Simulation summary

crystal & system & theory & remark & result \\
\hline
amorphous ternary oxide containing gallium and zinc in a mole ratio of 1 to 2 & O atom (bonded to 4 Zn; 3.85 Å from the defect) at an O vacancy (charge 0; the missing O was bonded to 2 Ga and 2 Zn; nearest metals Ga at 1.5 Å, Zn at 1.5 Å, Ga at 1.9 Å, Zn at 2.9 Å and Ga at 3.5 Å) & LAK on r2SCAN geometries & such values missed their lab check; a learned potential made the glass; the sign means little, as η is near 1 & ¹⁷O quadrupolar coupling constant C_Q 1.23 MHz \\
amorphous InGaZnO_x (In/Ga/Zn molar ratio 2/3/1) & O atom (bonded to 2 Ga and 1 Zn; 3.10 Å from the defect) at an O vacancy (charge +2; the missing O was bonded to 1 In and 2 Ga; nearest metals Ga at 2.3 Å, Ga at 2.4 Å, In at 2.6 Å, Zn at 2.8 Å and Ga at 3.1 Å) & HSE06 on r2SCAN geometries & such values missed their lab check; a learned potential made the glass; includes a lasting rearrangement of the glass; the sign means little, as η is near 1 & ¹⁷O quadrupolar coupling constant C_Q -4.31 MHz \\
amorphous ternary oxide containing indium and gallium in a mole ratio of 2 to 1 & O atom (bonded to 3 Ga at 1.86 to 2.07 Å), defect-free, quenched sample 5 & HSE06 on r2SCAN geometries & such values missed their lab check; a learned potential made the glass & ¹⁷O quadrupolar coupling constant C_Q -4.27 MHz \\
amorphous In-Ga-Zn oxide (In:Ga:Zn = 4:1:1) & O atom (bonded to 3 In at 2.00 to 2.15 Å), defect-free, quenched sample 7 & DFT-r2SCAN & such values missed their lab check; a learned potential made the glass & ¹⁷O quadrupolar coupling constant C_Q 3.91 MHz; η$_Q$ 0.48 \\
amorphous InGaZnO_x (In/Ga/Zn molar ratio 1/4/1) & O atom (bonded to 3 Ga; 3.48 Å from the defect) at interstitial H (charge -1; as H on metal; nearest metals Ga at 1.6 Å, Zn at 1.8 Å, Ga at 2.8 Å, Ga at 2.9 Å and Ga at 3.0 Å) & HSE06 on r2SCAN geometries & such values missed their lab check; a learned potential made the glass; usually not the lowest form at this charge & ¹⁷O quadrupolar coupling constant C_Q 6.34 MHz \\
amorphous ternary oxide containing gallium and zinc in a mole ratio of 2 to 1 & O atom (bonded to 2 Ga and 1 Zn; to 3 Ga and 1 Zn without the defect; 2.04 Å from the defect) at an O vacancy (charge +2; the missing O was bonded to 2 Ga and 1 Zn; nearest metals Zn at 1.7 Å, Ga at 2.2 Å, Ga at 2.6 Å, Ga at 3.1 Å and Zn at 3.1 Å) & HSE06 on r2SCAN geometries & such values missed their lab check; a learned potential made the glass; includes a lasting rearrangement of the glass; the sign means little, as η is near 1 & ¹⁷O quadrupolar coupling constant C_Q -3.97 MHz \\
amorphous In-Ga-Zn oxide (In:Ga:Zn = 1:1:4) & O atom (bonded to 2 In and 2 Zn; 3.31 Å from the defect) at an O vacancy (charge 0; the missing O was bonded to 1 In and 2 Zn; nearest metals Zn at 1.6 Å, Zn at 1.7 Å, In at 1.8 Å, Zn at 2.8 Å and In at 3.0 Å) & HSE06 on r2SCAN geometries & such values missed their lab check; a learned potential made the glass & ¹⁷O quadrupolar coupling constant C_Q -1.92 MHz \\
amorphous InGaZnO_x (In/Ga/Zn molar ratio 2/1/3) & O atom (bonded to 3 In and 1 Zn; 1.77 Å from the defect) at interstitial H (charge +1; as a hydroxyl; nearest metals Zn at 2.5 Å, Zn at 2.5 Å, Zn at 2.6 Å, In at 2.7 Å and In at 3.2 Å) & HSE06 on r2SCAN geometries & such values missed their lab check; a learned potential made the glass; includes a lasting rearrangement of the glass & ¹⁷O quadrupolar coupling constant C_Q -1.76 MHz \\
amorphous Ga-Zn oxide (Ga:Zn = 5:1) & O atom (bonded to 3 Ga; 3.43 Å from the defect) at an O vacancy with one H 2.9 Å away (charge -1; as H on metal; the missing O was bonded to 3 Ga; the metals nearest to the vacant site are Ga at 1.6 Å, Ga at 1.6 Å, Ga at 2.1 Å, Ga at 3.4 Å and Ga at 3.4 Å) & LAK on r2SCAN geometries & such values missed their lab check; a learned potential made the glass; metals trap two of the electrons & ¹⁷O quadrupolar coupling constant C_Q 5.64 MHz \\
amorphous ternary oxide containing indium and zinc in a mole ratio of 5 to 1 & O atom (bonded to 4 In at 2.09 to 2.49 Å) (the lower in coupling of 2 such), defect-free, quenched sample 3 & HSE06 on r2SCAN geometries & such values missed their lab check; a learned potential made the glass; the sign means little, as η is near 1 & ¹⁷O quadrupolar coupling constant C_Q -1.65 MHz \\
amorphous In-Zn oxide (In:Zn = 1:1) & O atom (bonded to 1 In and 2 Zn; 3.20 Å from the defect) at interstitial H (charge -1; as H on metal; nearest metals In at 1.8 Å, Zn at 2.6 Å, In at 3.1 Å, Zn at 3.1 Å and Zn at 3.1 Å) & LAK on r2SCAN geometries & such values missed their lab check; a learned potential made the glass; usually not the lowest form at this charge & ¹⁷O quadrupolar coupling constant C_Q 4.74 MHz \\
amorphous ternary oxide containing indium and zinc in a mole ratio of 2 to 1 & O atom (bonded to 2 In and 1 Zn; to 3 In and 1 Zn without the defect; 3.34 Å from the defect) at interstitial H (charge -1; as a hydroxyl; nearest metals Zn at 2.4 Å, In at 2.6 Å, In at 2.7 Å, Zn at 2.8 Å and In at 2.9 Å) & HSE06 on r2SCAN geometries & such values missed their lab check; a learned potential made the glass; it may ionize in a larger cell; metals trap two of the electrons, and in HSE06 such forms are almost never as stable as charge +1; includes a lasting rearrangement of the glass & ¹⁷O quadrupolar coupling constant C_Q 3.61 MHz \\
amorphous ternary oxide containing gallium and zinc in a mole ratio of 1 to 1 & O atom (bonded to 1 Ga and 3 Zn; 3.48 Å from the defect) at an O vacancy (charge +2; the missing O was bonded to 2 Ga and 1 Zn; nearest metals Zn at 2.1 Å, Ga at 2.1 Å, Ga at 2.5 Å, Ga at 3.1 Å and Ga at 3.7 Å) & LAK on r2SCAN geometries & such values missed their lab check; a learned potential made the glass; includes a lasting rearrangement of the glass & ¹⁷O quadrupolar coupling constant C_Q -2.96 MHz \\
amorphous ternary oxide containing indium and zinc in a mole ratio of 1 to 2 & O atom (bonded to 1 In and 3 Zn; 2.54 Å from the defect) at interstitial H (charge -1; as a hydroxyl; nearest metals Zn at 2.5 Å, Zn at 2.6 Å, Zn at 2.7 Å, Zn at 2.8 Å and Zn at 2.9 Å) & LAK on r2SCAN geometries & such values missed their lab check; a learned potential made the glass; it may ionize in a larger cell; metals trap two of the electrons, and in HSE06 such forms are almost never as stable as charge +1; includes a lasting rearrangement of the glass & ¹⁷O quadrupolar coupling constant C_Q -1.44 MHz \\
amorphous InGaZnO_x (In/Ga/Zn molar ratio 10/1/1) & O atom (bonded to 2 In and 1 Ga; 2.98 Å from the defect) at an O vacancy (charge 0; the missing O was bonded to 3 In and 1 Ga; nearest metals Ga at 1.7 Å, In at 1.9 Å, In at 2.4 Å, In at 2.9 Å and In at 3.5 Å) & HSE06 on r2SCAN geometries & such values missed their lab check; a learned potential made the glass; the sign means little, as η is near 1 & ¹⁷O quadrupolar coupling constant C_Q -3.14 MHz \\
amorphous InGaZnO_x (In/Ga/Zn molar ratio 3/1/2) & O atom (bonded to 3 In and 1 Zn; 3.36 Å from the defect) at an O vacancy holding two H (charge 0; as two H on metals; the missing O was bonded to 4 In; nearest metals In at 2.1 Å, In at 2.2 Å, In at 2.5 Å, In at 2.5 Å and Ga at 3.6 Å) & LAK on r2SCAN geometries & such values missed their lab check; a learned potential made the glass & ¹⁷O quadrupolar coupling constant C_Q -2.30 MHz \\
amorphous InGaZnO_x (In/Ga/Zn molar ratio 2/1/2) & O atom (bonded to 3 In and 1 Ga at 2.10 to 2.37 Å), defect-free, quenched sample 7 & HSE06 on r2SCAN geometries & such values missed their lab check; a learned potential made the glass & ¹⁷O quadrupolar coupling constant C_Q -1.72 MHz \\
amorphous In-Ga-Zn oxide (In:Ga:Zn = 1:2:1) & O atom (bonded to 1 In, 2 Ga and 1 Zn; 3.35 Å from the defect) at an O vacancy holding two H (charge +2; as one H on metal and a hydroxyl; the missing O was bonded to 2 In, 1 Ga and 1 Zn; nearest metals Zn at 2.0 Å, In at 2.2 Å, In at 2.3 Å, Ga at 2.5 Å and In at 3.4 Å) & HSE06 on r2SCAN geometries & such values missed their lab check; a learned potential made the glass & ¹⁷O quadrupolar coupling constant C_Q -2.30 MHz \\
amorphous ternary oxide containing indium and zinc in a mole ratio of 1 to 5 & O atom (bonded to 1 In and 3 Zn; 3.62 Å from the defect) at an O vacancy with one H 2.7 Å away (charge -1; as H on metal; the missing O was bonded to 4 Zn; the metals nearest to the vacant site are Zn at 1.6 Å, Zn at 1.7 Å, Zn at 1.7 Å, Zn at 2.8 Å and Zn at 3.1 Å) & HSE06 on r2SCAN geometries & such values missed their lab check; a learned potential made the glass; metals trap two of the electrons, and in HSE06 such forms are almost never as stable as charge +1 & ¹⁷O quadrupolar coupling constant C_Q -2.70 MHz \\
amorphous ternary oxide containing gallium and zinc in a mole ratio of 1 to 5 & O atom (bonded to 4 Zn at 1.95 to 2.07 Å), defect-free, quenched sample 6 & HSE06 on r2SCAN geometries & such values missed their lab check; a learned potential made the glass & ¹⁷O quadrupolar coupling constant C_Q -1.66 MHz \\
Ga$_2$O$_3$ in the amorphous state & O atom (bonded to 3 Ga at 1.86 to 1.94 Å) (the higher in coupling of 2 such), defect-free, quenched sample 6 & DFT-r2SCAN & such values missed their lab check; a learned potential made the glass & ¹⁷O quadrupolar coupling constant C_Q 6.08 MHz; η$_Q$ 0.17 \\
amorphous InGaZnO_x (In/Ga/Zn molar ratio 1/1/2) & O atom (bonded to 2 Ga and 1 Zn at 1.86 to 1.93 Å), defect-free, quenched sample 8 & DFT-r2SCAN & such values missed their lab check; a learned potential made the glass & ¹⁷O quadrupolar coupling constant C_Q 5.28 MHz; η$_Q$ 0.22 \\
amorphous ternary oxide containing indium and gallium in a mole ratio of 1 to 2 & O atom (bonded to 2 Ga; 3.21 Å from the defect) at an O vacancy (charge +2; the missing O was bonded to 1 In and 2 Ga; nearest metals In at 2.1 Å, Ga at 2.2 Å, Ga at 2.4 Å, Ga at 3.0 Å and Ga at 3.7 Å) & DFT-r2SCAN & such values missed their lab check; a learned potential made the glass; includes a lasting rearrangement of the glass & ¹⁷O quadrupolar coupling constant C_Q -6.24 MHz; η$_Q$ 0.60 \\
low-density amorphous structure of InGaZnO$_4$ at 4.75 grams per cubic centimetre & O atom (bonded to 2 Ga and 1 Zn; 2.56 Å from the defect) at an O vacancy holding two H (charge 0; as two H on metals; the missing O was bonded to 2 In, 1 Ga and 1 Zn; nearest metals In at 2.0 Å, Ga at 2.3 Å, Zn at 2.6 Å, In at 2.6 Å and Zn at 3.5 Å) & LAK on r2SCAN geometries & such values missed their lab check; a learned potential made the glass; includes a lasting rearrangement of the glass & ¹⁷O quadrupolar coupling constant C_Q 4.65 MHz \\
amorphous In-Ga oxide (In:Ga = 1:5) & O atom (bonded to 3 Ga; 2.94 Å from the defect) at an O vacancy holding one H (charge +1; as H on metal; the missing O was bonded to 3 Ga; nearest metals Ga at 1.9 Å, Ga at 2.2 Å, Ga at 2.5 Å, Ga at 3.4 Å and Ga at 3.4 Å) & LAK on r2SCAN geometries & such values missed their lab check; a learned potential made the glass; includes a lasting rearrangement of the glass & ¹⁷O quadrupolar coupling constant C_Q -4.64 MHz \\
amorphous InGaZnO_x (In/Ga/Zn molar ratio 5/1/3) & O atom (neighbours Zn at 1.91 Å (which has 4 O), Zn at 1.97 Å (4 O), In at 2.20 Å (4 O), In at 2.33 Å (4 O); 2.63 Å from the defect) at an O vacancy with one H 2.5 Å away (charge -1; as H on metal; the missing O was bonded to 3 In and 1 Zn; the metals nearest to the vacant site are In at 1.6 Å, In at 1.8 Å, Zn at 2.7 Å, In at 2.7 Å and In at 3.3 Å) & LAK on r2SCAN geometries & such values missed their lab check; a learned potential made the glass; metals trap two of the electrons, and in HSE06 such forms are almost never as stable as charge +1 & ¹⁷O quadrupolar coupling constant C_Q 2.70 MHz; η$_Q$ 0.63 \\
amorphous InGaZnO_x (In/Ga/Zn molar ratio 3/2/1) & O atom (bonded to 3 In and 1 Ga; 3.71 Å from the defect) at interstitial H (charge -1; as a hydroxyl; nearest metals Zn at 2.4 Å, Zn at 2.6 Å, Ga at 2.7 Å, In at 2.7 Å and In at 3.0 Å) & DFT-r2SCAN & such values missed their lab check; a learned potential made the glass; metals trap two of the electrons, and in HSE06 such forms are almost never as stable as charge +1; includes a lasting rearrangement of the glass & ¹⁷O quadrupolar coupling constant C_Q 2.06 MHz; η$_Q$ 0.55 \\
amorphous InGaZnO_x (In/Ga/Zn molar ratio 5/1/6) & O atom (bonded to 3 In and 1 Zn; 3.06 Å from the defect) at an O vacancy holding one H (charge -1; as H on metal; the missing O was bonded to 2 In and 2 Zn; nearest metals Zn at 1.8 Å, In at 1.9 Å, In at 1.9 Å, Zn at 2.5 Å and Zn at 3.1 Å) & DFT-r2SCAN & such values missed their lab check; a learned potential made the glass; the structure isn't a minimum in HSE06; metals trap two of the electrons, and in HSE06 such forms are almost never as stable as charge +1 & ¹⁷O quadrupolar coupling constant C_Q -2.00 MHz; η$_Q$ 0.46 \\